Simulation summary

1. rhombohedral O6 Ti1 W1 Zn2 in R3: r2SCAN+U electrons per atom (filled shells, O 2p) 5.1, band centre from the valence band top (filled shells, O 2p) -4.65 eV
2. tetragonal Ga1 Ru1 V1 in I4mm: DFT-r2SCAN elastic constant (C11) 338 GPa, elastic constant (C12) 141 GPa, elastic constant (C13) 175 GPa, elastic constant (C33) 257 GPa, elastic constant (C44) 113 GPa, elastic constant (C66) 158 GPa
3. Na3PuBr7 in Cm: r2SCAN+rVV10 sizes of spin moments (with spin-orbit coupling, Pu) 3.82 μB, net spin moment (with spin-orbit coupling) 3.86 μB per formula unit
4. tetragonal Nd4 Ni3 O8 in I4/mmm: r2SCAN+U energy of formation -2.67 eV/atom
5. tetragonal B1 Co1 In1 Ni2 in P4/mmm: DFT-r2SCAN interband ε2 (0.5 eV) 43, interband ε2 (0.75 eV) 49, interband ε2 (1 eV) 42, interband ε2 (1.25 eV) 31, interband ε2 (1.5 eV) 17, interband ε2 (2 eV) 14
6. tetragonal Al1 Cu1 O1 Se1 in P4/nmm: DFT-r2SCAN interband ε2 (0.5 eV) 3.7, interband ε2 (0.75 eV) 3.4, interband ε2 (1 eV) 4.2, interband ε2 (1.25 eV) 5.1, interband ε2 (1.5 eV) 6.9, interband ε2 (2 eV) 9.1
7. ThCoSiC in P4/nmm: DFT-r2SCAN mean interband ε2 from 800 to 2500 nm 14
8. monoclinic In3 La3 Ni2 in C2/m: DFT-r2SCAN elastic constant (C11) 93.1 GPa, elastic constant (C12) 57.3 GPa, elastic constant (C13) 19.7 GPa, elastic constant (C22) 102 GPa, elastic constant (C23) 48.4 GPa, elastic constant (C33) 109 GPa
9. Ni2Pt2GeSi in P4mm: DFT-r2SCAN electrons per atom (filled shells, Ni 3d) 8.9, band centre from the Fermi level (filled shells, Ni 3d) -2.53 eV, electrons per atom (filled shells, Pt 5d) 9.0, band centre from the Fermi level (filled shells, Pt 5d) -4.26 eV, electrons per atom (filled shells, Ge 4s) 1.4, band centre from the Fermi level (filled shells, Ge 4s) -10.44 eV
10. rhombohedral Cu1 Rh2 Sn4 in R-3m: DFT-r2SCAN elastic constant (C11) 147 GPa, elastic constant (C12) 95.3 GPa, elastic constant (C13) 79.2 GPa, elastic constant (C33) 185 GPa, elastic constant (C44) 51.4 GPa, elastic constant (C14) 0.9 GPa
11. hexagonal Ca2 Pt1 Si3 in P6/mmm: DFT-r2SCAN elastic constant (C11) 220 GPa, elastic constant (C12) 71.0 GPa, elastic constant (C13) 31.6 GPa, elastic constant (C33) 97.5 GPa, elastic constant (C44) 39.8 GPa
12. orthorhombic Ag1 Mg3 Y2 in Pmm2: DFT-r2SCAN volume 24.9 Å³/atom
13. rhombohedral Al1 Pd1 in R-3: DFT-r2SCAN mean Bader basin volume (Pd) 22.0 Å³, mean Bader basin volume (Al) 6.6 Å³
14. RbTl3U2Se6 in C2/m: r2SCAN+rVV10 energy above hull 40 meV/atom, cohesive energy 4.14 eV/atom, density 7.27 g/cm³, formation energy with spin-orbit coupling -1.094 eV/atom
15. monoclinic Na2 O3 Pb2 in C2/m: r2SCAN+rVV10 mean electron mass 0.76 m_e
16. monoclinic Cu1 F12 Rb2 Zn3 in P21/m: DFT-r2SCAN mean Bader charge (Rb) 0.94 e, mean Bader charge (Cu) 1.76 e, mean Bader charge (Zn) 1.62 e, mean Bader charge (F) -0.71 e